compound & symmetry & case & method & electronic density of states near the Fermi level (within about 0.4 eV) [states/eV per atom] \\
\hline
Cu$_2$AgSbSe$_4$ & I$\bar{4}$2m & point defect Hg$_{Ag}$, substitution level 1/4 & r2SCAN+SOC & 0.271 \\